formula, symmetry, case, functional, remark, result
InSH, Pm, -2% uniaxial strain along [001], r²SCAN+D3(BJ), -, computed energy band gap 2.29 eV
Cr2Ir, Cmcm, +1.5% biaxial strain in the (001) plane, DFT (r2SCAN), -, longest Cr bond length in the first coordination shell 2.898 Å; out-of-plane strain ε⊥ for the (001) orientation -1.316 %
Ag6Pd, R-3, -, MACE-MPA-0 (machine-learned potential), without LO-TO splitting, maximum zone-center phonon frequency (no LO-TO splitting) 145 1/cm
MnMoTa2, Fm-3m, -, MACE-MPA-0 (machine-learned potential), -, ΔEf -0.20 eV/atom